Simulation summary

crystal	symmetry	system	method	result
tetragonal calcium ruthenium cobalt silicide (CaRuCoSi$_{2}$)	#119	(100) facet, 8.0 Å thick	MS-B86bl	WF 4.07 eV
HfZr2STe5	Cm	sheet, 2 layers	HSE03	DOS within ~0.2 eV of E$_{F}$ 0.159 states/eV per atom